DFT results

clean TiN(100) surface, one impact of a neutral 5 eV Cl atom, 0 K slab, normal-incidence trajectory whose line lies 1.08 Å from N at the top and 1.12 Å from Ti 0.2 Å under the top, taken at the projectile's force maximum by r2SCAN molecular dynamics (remark: one trajectory, not a mean) -> instantaneous force on the projectile 19.2 eV/Å, distance between the projectile and the nearest Ti atom 1.80 angstrom, instantaneous penetration depth of the projectile from the topmost host atom (negative above it) -1.29 angstrom, kinetic energy of the projectile 1.02 eV
Hf(HF)NF on Hf/N-terminated HfN(100) by rev-vdW-DF2 (remark: some starts fell apart, so it may be short-lived) -> shortest Hf–N bond length between adsorbate and surface 2.13 angstrom, shortest Hf(adsorbate)–Hf(surface) bond length 2.99 angstrom, shortest F–Hf bond length between adsorbate and surface 2.17 angstrom, shortest N–Hf bond length between adsorbate and surface 1.96 angstrom, longest Hf-F bond length in the adsorbate 2.45 angstrom, d_F–H of the adsorbed species 1.00 angstrom
a Ga vacancy near the interface of SiO2 on GaN(1-100), 0.6 Å into the GaN from interface 2, at a site bonded to 3 N + 1 O by TASK (remark: one site in one model; includes a wider rearrangement of the stack; the carrier is trapped on other atoms nearby; not converged with the cell's size; the same calculation in HSE06 missed its lab check) -> (+3/+1) charge transition level above the VBM of GaN 0.37 eV, (+1/0) charge transition level above the VBM of GaN 2.58 eV
magnesium-doped monoclinic HfO₂, S.G. P21/c, 3.12% cation-site doping, O-site vacancies 1.56% compensating and 3.12% uncompensated, stress-free, Hf₃₁MgO₆₁ SQS supercell, one configuration by r2SCAN+rVV10 -> monoclinic angle 99.2 degrees, volume/cation 34.05 Å^3
half-cell reaction [TiF₆]²⁻(aq) + e⁻ ⇌ [TiF₆]³⁻(aq) by r2SCAN-D4/SMD//B3LYP-D4 with 12 explicit outer waters (remark: the method's mean absolute error on like measurements is 0.30 V) -> standard-state reduction potential referenced to SHE -1.26 V
amorphous Ga-Zn oxide (Ga:Zn = 2:1), O atom (neighbours Ga at 1.86 Å (which has 4 O), Ga at 1.86 Å (4 O), Ga at 2.04 Å (5 O)), defect-free, quenched sample 7, 1 eV broadening, energy scale calibrated to ZnO's measured peak by LAK with a full core hole on r2SCAN geometries (remark: such values missed their lab check; a learned potential made the glass) -> O K-edge absorption onset at a cross section of 0.25 Mb 532.53 eV, center of gravity of the O K-edge absorption from 528 to 548 eV 538.60 eV, O K-edge absorption peak energy (single peak) 534.9 eV
zircon-type ZrSiO₄, Al_Si–Hᵢ, defect charge of 0 by r²SCAN (remark: such values missed their lab check, which had only other elements) -> initial-state Zr 3d core-level shift ΔE_B with respect to the perfect crystal for the atom at 2.7 Å from the defect centre 0.02 eV, initial-state Zr 3d core-level shift ΔE_B with respect to the perfect crystal for the atom at 3.1 Å from the defect centre 0.12 eV, initial-state Zr 3d core-level shift ΔE_B with respect to the perfect crystal for the atom at 3.6 Å from the defect centre -0.21 eV, initial-state Zr 3d core-level shift ΔE_B with respect to the perfect crystal for the atom at 3.8 Å from the defect centre 0.06 eV, initial-state Zr 3d core-level shift ΔE_B with respect to the perfect crystal for the atom at 4.4 Å from the defect centre -0.25 eV
BN (boron nitride) in F4̄3m, vanadium-on-boron substitution, charge +1, spin 1/2, about D2d symmetry, nucleus: B with 4 N at 1.56 to 1.57 Å, 3.62 Å from the atom with the most spin, mean of 2 alike by HSE06 -> e²qQ/h for ¹¹B -0.13 MHz, atomic spin population (Voronoi partitioning) 0.000 electrons